diamond-cubic Ge in No. 227, P substitutional adjacent to a Si substitutional, trigonal C_3v center with net charge +1, cell parameters taken from experiment | PBEsol | Si-P bond distance at the defect in the 64-site cell with one k-point: 2.349 Å